Simulation summary

Hf-doped β-Ga2O3 (C2/m, 2.5% of Ga sites substituted, 9.5×10²⁰ cm⁻³) (dopants: neutral and periodic, site neighbors: 6 O, lattice: undoped r2SCAN, SOC: off) was studied in TASK on r2SCAN geometries (remark: the same calculation in HSE06 missed its lab check), where its Burstein–Moss shift of the undoped host at the same electron concentration in the rigid-band approximation equals 0.982 eV, its optical effective mass m*_opt from rigidly filling the undoped host's conduction band with as many electrons equals 0.438 mₑ and its unscreened ħω_p (undoped host, rigid bands, same electron concentration) equals 1.73 eV. 1.56 at.% P-substituted Ge (Fd-3m, impurity density 6.8×10²⁰ cm⁻³) (periodic charge-neutral doping, pristine r2SCAN lattice constants, SOC not included, using the L-valley conduction band edge) was studied in HSE06 on r2SCAN geometries (remark: this method missed its lab check), where its Burstein–Moss shift of the undoped host at the same electron concentration in the rigid-band approximation equals 0.461 eV, its optical effective mass m*_opt from rigidly filling the undoped host's conduction band with as many electrons equals 0.167 mₑ and its unscreened ħω_p (undoped host, rigid bands, same electron concentration) equals 2.37 eV. Within TASK on r2SCAN geometries, Bi-substituted Ge (Fd-3m, dopant site fraction 3.12%, dopant density 1.4×10²¹ cm⁻³) (periodic charge-neutral doping, pristine r2SCAN lattice constants, SOC not included, using the L-valley conduction band edge) (remark: the same calculation in HSE06 missed its lab check) is found to have a Burstein–Moss shift of the undoped host at the same electron concentration in the rigid-band approximation of 0.694 eV, an optical effective mass m*_opt from rigidly filling the undoped host's conduction band with as many electrons of 0.194 mₑ and an unscreened ħω_p (undoped host, rigid bands, same electron concentration) of 3.11 eV. Within r2SCAN meta-GGA, H-doped β-Ga2O3 (C2/m, 1.11% of O sites substituted, 6.3×10²⁰ cm⁻³) (ordered array of neutral impurities, 3 nearest-neighbor Ga of which 1 tetrahedral, pure host's r2SCAN lattice, local symmetry C_s, spin-orbit coupling neglected) (remark: the same calculation in HSE06 missed its lab check; another form is close in energy, and other methods may prefer it) is found to have a Burstein–Moss shift of the undoped host at the same electron concentration in the rigid-band approximation of 0.845 eV, an optical effective mass m*_opt from rigidly filling the undoped host's conduction band with as many electrons of 0.390 mₑ and an unscreened ħω_p (undoped host, rigid bands, same electron concentration) of 1.50 eV. Within LAK on r2SCAN geometries, InP (space group F-43m) doped with Cd to 1.2×10²¹ cm⁻³ (6.25% substitution of In) (neutral dopant repeated periodically, cell clamped at the dopant-free r2SCAN+rVV10 lattice, SO coupling ignored) (remark: the same calculation in HSE06 missed its lab check) is found to have an energy upshift ΔE of the fundamental absorption edge of 0.412 eV, a hole Drude effective mass of 0.584 mₑ and an unscreened free-carrier plasma energy of 1.70 eV. the F-43m InAs host with carbon incorporated at 3.12% of the arsenic lattice positions (5.6×10²⁰ cm⁻³) (neutral dopant repeated periodically, cell clamped at the dopant-free r2SCAN+rVV10 lattice, SO coupling ignored) was studied in r2SCAN meta-GGA (remark: the same calculation in HSE06 missed its lab check), where its energy upshift ΔE of the fundamental absorption edge equals 0.300 eV, its hole Drude effective mass equals 0.489 mₑ and its unscreened free-carrier plasma energy equals 1.25 eV. the F-43m InAs host with tellurium incorporated at 3.7% of the arsenic lattice positions (6.6×10²⁰ cm⁻³) (neutral dopant repeated periodically, cell clamped at the dopant-free r2SCAN+rVV10 lattice, SO coupling ignored) was studied in LAK on r2SCAN geometries (remark: the same calculation in HSE06 missed its lab check; the sampled k-points may miss some valleys), where its upward shift of the absorption onset energy (pristine host, same electron density, uniform neutralising background) equals 1.323 eV, its electron optical mass in the jellium-doped pure host at equal carrier density equals 0.253 mₑ and its unscreened plasma frequency of the undoped host with the same number of electrons in a jellium background equals 1.90 eV. Within TASK on r2SCAN geometries, the F-43m InP host with sulfur incorporated at 1.56% of the phosphorus lattice positions (3.1×10²⁰ cm⁻³) (neutral dopant repeated periodically, cell clamped at the dopant-free r2SCAN+rVV10 lattice, SO coupling ignored) (remark: the same calculation in HSE06 missed its lab check) is found to have a Burstein–Moss shift of the undoped host at the same electron concentration in the rigid-band approximation of 0.712 eV, an optical effective mass m*_opt from rigidly filling the undoped host's conduction band with as many electrons of 0.267 mₑ and an unscreened ħω_p (undoped host, rigid bands, same electron concentration) of 1.26 eV. Ge (Fd-3m) with In on 1.56% of the Ge sites (6.8×10²⁰ cm⁻³) (periodic array of neutral dopants, at the undoped r2SCAN lattice, no spin-orbit coupling, conduction band edge taken at L) was studied in r2SCAN meta-GGA (remark: the same calculation in HSE06 missed its lab check), where its energy upshift ΔE of the fundamental absorption edge equals 0.552 eV, its hole Drude effective mass equals 0.289 mₑ and its unscreened free-carrier plasma energy equals 1.81 eV. Within r2SCAN meta-GGA, the F-43m GaAs host with silicon incorporated at 1.56% of the gallium lattice positions (3.4×10²⁰ cm⁻³) (periodic dopants in charge state q = 0, undoped lattice parameters from r2SCAN, w/o SOC) (remark: the same calculation in HSE06 missed its lab check; the sampled k-points may miss some valleys) is found to have an upward shift of the absorption onset energy (pristine host, same electron density, uniform neutralising background) of 0.663 eV, an electron optical mass in the jellium-doped pure host at equal carrier density of 0.176 mₑ and an unscreened plasma frequency of the undoped host with the same number of electrons in a jellium background of 1.64 eV. Within HSE06 on r2SCAN geometries, 1.56 at.% Te-substituted Ge (Fd-3m, impurity density 6.8×10²⁰ cm⁻³) (periodic charge-neutral doping, pristine r2SCAN lattice constants, SOC not included, using the L-valley conduction band edge) (remark: this method missed its lab check) is found to have a Burstein–Moss shift of the undoped host at the same electron concentration in the rigid-band approximation of 0.596 eV, an optical effective mass m*_opt from rigidly filling the undoped host's conduction band with as many electrons of 0.203 mₑ and an unscreened ħω_p (undoped host, rigid bands, same electron concentration) of 3.05 eV. Nb-doped β-Ga2O3 (C2/m, 2.5% of Ga sites substituted, 9.5×10²⁰ cm⁻³) (uncharged dopants in a regular array, each next to 6 oxygen atoms, r2SCAN lattice as before doping, mirror-only site symmetry, SOC ignored) was studied in r2SCAN meta-GGA (remark: the same calculation in HSE06 missed its lab check; dopant states pin the Fermi level, so the carrier count is an estimate), where its Burstein–Moss shift of the undoped host at the same electron concentration in the rigid-band approximation equals 0.759 eV, its optical effective mass m*_opt from rigidly filling the undoped host's conduction band with as many electrons equals 0.375 mₑ and its unscreened ħω_p (undoped host, rigid bands, same electron concentration) equals 1.39 eV.